Calculations on Co4Pd5Ni4 (space group I4/m, #87) with optPBE-vdW yield a calculated bandgap energy of 0.00 eV. With r2SCAN meta-GGA, we obtain for CaAlAsO (space group P63mc, #186) a calculated bandgap energy of 2.53 eV. Calculations on CeRuAsO (space group P4/nmm, #129) with r²SCAN+SOC yield a calculated bandgap energy of 0.00 eV. With HISS, we obtain for La3FeAu (010) (space group C2/m, #12) (t_film = 3.8 Å) a calculated bandgap energy of 0.00 eV. With HSE12s, we obtain for SbSeCl (space group P21/m) a calculated bandgap energy of 1.35 eV. Calculations on AlGaS3 (space group Cc, #9) with DD-RSH-CAM yield a calculated bandgap energy of 4.71 eV. Calculations on TaNi5 (100) (space group C2/m, #12) (t_film = 7.6 Å) with optB88-vdW yield a calculated bandgap energy of 0.00 eV. Calculations on a (001) film of HfTi2VO8 (about 10 Å thick (on the ordered crystal's own axes)) with HSE06 hybrid DFT (remark: doubtful) yield a calculated bandgap energy of 1.79 eV.